Computed values

DD-PBE0 on HSE06 geometries predicts that an Ir dopant on an Al site in AlN (charge -1, spin 3/2, about C3v symmetry, nucleus: N with 4 Al at 1.89 to 1.90 Å, 3.23 Å from the atom with the most spin) has a ¹⁴N Fermi contact hyperfine constant of 2.14 MHz, an axial part b of the ¹⁴N hyperfine interaction (A∥ = a_iso + 2b) of 0.39 MHz, a ¹⁴N nuclear quadrupole coupling constant of -0.06 MHz and an atomic spin population (Voronoi partitioning) of 0.024 electrons.